Task: estimate the r2SCAN on HSE06 geometries result for the O vacancy next to Zn at the Al position in α-aluminium oxide [R-3c, rhombohedral] (charge +2, spin 1/2, about C1 symmetry).
Answer: summed spin population Σρ(Al) -0.01 electrons, summed spin population Σρ(O) 0.88 electrons and summed spin population Σρ(Zn) 0.13 electrons